Within r2SCAN meta-GGA, the (20-25) surface of Er2GaAl3 (R-3m) is found to have a surface energy of 1.4 J/m².

A (10-13)-oriented surface of intermetallic ZrTiAl (P6_3/mmc) was studied in r²SCAN+rVV10, where its surface energy equals 2.2 J/m².

Within r2SCAN meta-GGA, a (331)-oriented surface of intermetallic Hf6Cu7Zn16 (Fm-3m) is found to have a surface energy of 1.8 J/m².

Within r2SCAN meta-GGA, a (101)-oriented surface of Ag16PbMg7Ge8O32 (I-4) (remark: may be polar) is found to have a surface energy of 0.8 J/m².

A (102)-oriented surface of gadolinium molybdenum oxide GdMoO5 (P2_1/c) was studied in r2SCAN meta-GGA (remark: perhaps lowered by a distortion), where its surface energy equals 0.5 J/m².

The (302) surface of BaCe2O4 (Pnma) was studied in r2SCAN meta-GGA, where its surface energy equals 0.8 J/m².

Within r2SCAN meta-GGA, a (001)-oriented surface of gamma-TiCu is found to have a surface energy of 2.0 J/m².

Within r²SCAN+rVV10, the (001) surface of Sb8Se9S3 (P-1) is found to have a surface energy of 0.2 J/m².

A (101)-oriented surface of thallium copper zirconium telluride Tl2Cu2ZrTe4 (C2/m) was studied in r²SCAN+rVV10, where its surface energy equals 0.4 J/m².

Within r2SCAN meta-GGA, a (100)-oriented surface of zinc chromium tungsten nitride Zn17CrW18N36 (C2/m) is found to have a surface energy of 2.3 J/m².

A (131)-oriented surface of intermetallic Y2Pd4Zn3 (Cmce) was studied in r2SCAN meta-GGA, where its surface energy equals 1.4 J/m².

A (10-14)-oriented surface of O3-NaRhO2 was studied in r2SCAN meta-GGA, where its surface energy equals 1.2 J/m².